Simulation summary

Compound & Space group & Case & Theory & Remark & Work function φ [eV] \\
\hline
(100) Sc$_{5}$Si$_{2}$Te$_{2}$ surface & Cmce, No. 64 & film thickness 14.2 Å & hybrid DFT (HSE06) & - & 3.7 \\
Ti2W2C3 & C2/m & (001) surface, 15.4 Å film & DFT-PBEsol & - & 4.1 \\
(101) Y$_{5}$Pd$_{4}$In surface & P4/mmm, No. 123 & film thickness 6.9 Å & DFT (r2SCAN) & - & 3.8 \\
LaIrAuGa2 & P4/nmm & (100) surface, 6.4 Å film & v2-sregTM & - & 4.0 \\
(11$\bar{2}$0) CsPtF$_{6}$ surface & R$\bar{3}$m, No. 166 & film thickness 4.0 Å & DFT-PBEsol & - & 7.6 \\
Zr$_{3}$Sn & - & thin (001)-oriented layer, around 10 Å in thickness & hybrid DFT (HSE06) & - & 4.1 \\
(010) Sn$_{5}$BiSe$_{6}$ surface & C2/m, No. 12 & film thickness 6.2 Å & hybrid DFT (HSE06) & doubtful & 4.1 \\
(100) Ta$_{3}$Ge$_{2}$ surface & P4/mbm, No. 127 & film thickness 13.6 Å & DFT (r2SCAN) & - & 4.4 \\
LaRuGe & P4/nmm & (100) surface, 8.6 Å film & DFT-PBEsol & - & 3.4 \\
(001) VPt$_{3}$ surface & P2$_{1}$/m, No. 11 & film thickness 8.9 Å & hybrid DFT (HSE06) & doubtful & 5.2 \\
(100) TiMo$_{8}$ surface & C2/m, No. 12 & film thickness 18.0 Å & DFT (LDA) & - & 3.9 \\
Au6CuIn2 & P42/mnm & (001) surface, 8.0 Å film & DFT (r2SCAN) & - & 4.5 \\
(010) Ta$_{5}$Pd surface & Cmmm, No. 65 & film thickness 6.7 Å & BEEF-vdW & - & 4.9 \\
(10$\bar{1}$1) Nb$_{7}$Fe$_{6}$ surface & R$\bar{3}$m, No. 166 & film thickness 8.4 Å & DFT (r2SCAN) & - & 4.0 \\
(0001) MnNi$_{3}$ surface & P6$_{3}$/mmc, No. 194 & film thickness 8.1 Å & r2SCAN+rVV10 & - & 4.6 \\
(10$\bar{1}$0) NiWP$_{2}$ surface & P6$_{3}$/mmc, No. 194 & film thickness 5.7 Å & hybrid DFT (HSE06) & - & 5.0 \\
(100) Nb$_{2}$Ir$_{2}$In surface & P4/mbm, No. 127 & film thickness 11.5 Å & hybrid DFT (HSE06) & - & 4.2 \\
Sr2As & I4/mmm & (100) surface, 9.5 Å film & DFT-PBEsol & - & 2.4 \\
lanthanum monoxide & - & thin (110)-oriented layer, thickness ≈ 10 Å, Lu substituted for the outermost La & DFT-PBEsol & - & 2.9 \\
(0001) Ti$_{6}$Ta$_{2}$Mo surface & P$\bar{3}$, No. 147 & film thickness 8.4 Å & DFT (r2SCAN) & - & 3.3 \\
(010) VNbO$_{4}$ surface & Pbcn, No. 60 & film thickness 17.2 Å & DFT (r2SCAN) & doubtful: the cells may differ in a second way, such as a distortion that only some of them made, so their differences needn't come from the stated change & 4.5 \\
(010) Y$_{2}$Al surface & Pnma, No. 62 & film thickness 5.1 Å & BEEF-vdW & - & 3.2 \\
HfAu5Zn4 & P4/mmm & (110) surface, 6.6 Å film & DFT-PBEsol & - & 4.6 \\
(11$\bar{2}$0) ZrPtGe surface & P6$_{3}$mc, No. 186 & film thickness 8.6 Å & DFT-PBEsol & - & 4.5 \\
Fe2Al & I41/amd & (001) surface, 22.3 Å film & DFT-PBEsol & - & 4.5 \\
(11$\bar{2}$0) CrMoCN surface & P3m1, No. 156 & film thickness 4.2 Å & r2SCAN+rVV10 & - & 4.3 \\
NbNi8 & - & (100) film, about 11 Å thick ({110} on the underlying cubic axes), with Co for the outermost Ni & DFT (LDA) & - & 4.4 \\
(110) HfTiSi$_{4}$ surface & F222, No. 22 & film thickness 8.4 Å & rVV10 & - & 4.3 \\
(100) TiCrN surface & P4/nmm, No. 129 & film thickness 7.3 Å & MS1 & doubtful & 3.6 \\
(101) SrCa$_{2}$Ga$_{2}$ surface & P4/mbm, No. 127 & film thickness 7.7 Å & v2-sregTM & - & 2.9 \\
(001) BaNiSb surface & P2$_{1}$3, No. 198 & film thickness 10.2 Å & DFT (r2SCAN) & - & 3.0 \\
Rh$_{2}$Ni$_{3}$ & - & thin (001)-oriented layer, parent-cubic {110} orientation, thickness of about 13 Å, with replacement of the outermost nickel by cobalt & DFT (r2SCAN) & - & 4.4 \\